First-principles data

With r2SCAN+rVV10, we obtain for BiLa4PTe2 (P2/m, #10) an average Bader volume per La atom of 24.3 Å³, an average Bader volume per Bi atom of 43.8 Å³, an average Bader volume per P atom of 35.0 Å³ and an average Bader volume per Te atom of 43.5 Å³. With DFT-r2SCAN, we obtain for Cu3Ga4NiY2 (P-4m2, #115) an average Bader volume per Y atom of 15.7 Å³, an average Bader volume per Ni atom of 15.9 Å³, an average Bader volume per Cu atom of 16.5 Å³ and an average Bader volume per Ga atom of 17.3 Å³. Calculations on Fe3Zr (P6_3/mmc, #194) with DFT-r2SCAN yield an average Bader volume per Zr atom of 14.5 Å³ and an average Bader volume per Fe atom of 14.2 Å³. Calculations on SSc4Se2 (Cmmm, #65) with DFT-r2SCAN yield an average Bader volume per Sc atom of 15.5 Å³, an average Bader volume per Se atom of 30.2 Å³ and an average Bader volume per S atom of 25.8 Å³. Calculations on sodalite-type C4A3 with DFT-r2SCAN yield an average Bader volume per Ca atom of 14.5 Å³, an average Bader volume per Al atom of 3.5 Å³ and an average Bader volume per O atom of 20.1 Å³. Calculations on Br2Cu2O5Te2 (P-4, #81) with r2SCAN+U yield an average Bader volume per Cu atom of 11.4 Å³, an average Bader volume per Te atom of 18.9 Å³, an average Bader volume per Br atom of 35.3 Å³ and an average Bader volume per O atom of 13.6 Å³. Calculations on In2Sn3Sr3 (Cmcm, #63) with DFT-r2SCAN yield an average Bader volume per Sr atom of 22.3 Å³, an average Bader volume per In atom of 31.6 Å³ and an average Bader volume per Sn atom of 41.4 Å³. With r2SCAN+rVV10, we obtain for As4K6Ta (P6_3mc, #186) an average Bader volume per K atom of 24.0 Å³, an average Bader volume per Ta atom of 18.3 Å³ and an average Bader volume per As atom of 49.6 Å³. With DFT-r2SCAN, we obtain for MgYZn11 (C2/m, #12) an average Bader volume per Y atom of 16.6 Å³, an average Bader volume per Mg atom of 5.6 Å³ and an average Bader volume per Zn atom of 16.5 Å³. Calculations on C40 chromium disilicide (P6_222, #180) with DFT-r2SCAN yield an average Bader volume per Cr atom of 9.9 Å³ and an average Bader volume per Si atom of 12.4 Å³. With DFT-r2SCAN, we obtain for VNi15Sn4 (P4/mmm) an average Bader volume per V atom of 9.2 Å³, an average Bader volume per Ni atom of 11.7 Å³ and an average Bader volume per Sn atom of 14.7 Å³. Calculations on CoCu2Pd9 (P4/mmm, #123) with DFT-r2SCAN yield an average Bader volume per Co atom of 10.9 Å³, an average Bader volume per Pd atom of 15.2 Å³ and an average Bader volume per Cu atom of 11.2 Å³. With DFT-r2SCAN, we obtain for ordered ZrPdCuIn0.5Ga0.5 (P-4m2, #115) an average Bader volume per Zr atom of 13.7 Å³, an average Bader volume per Pd atom of 19.9 Å³, an average Bader volume per Cu atom of 15.1 Å³, an average Bader volume per In atom of 18.4 Å³ and an average Bader volume per Ga atom of 15.3 Å³. With DFT-r2SCAN, we obtain for AlLiO12P4 (Pbcn, #60) an average Bader volume per Li atom of 3.3 Å³, an average Bader volume per Al atom of 3.1 Å³, an average Bader volume per P atom of 2.8 Å³ and an average Bader volume per O atom of 16.9 Å³. Calculations on SrY2O4 (Pnma) with DFT-r2SCAN yield an average Bader volume per Sr atom of 16.4 Å³, an average Bader volume per Y atom of 12.4 Å³ and an average Bader volume per O atom of 15.3 Å³. Calculations on Cs(H3PO4)(H2PO4) (P21/c) with DFT-r2SCAN yield an average Bader volume per Cs atom of 38.0 Å³, an average Bader volume per H atom of 1.3 Å³, an average Bader volume per P atom of 2.9 Å³ and an average Bader volume per O atom of 18.1 Å³.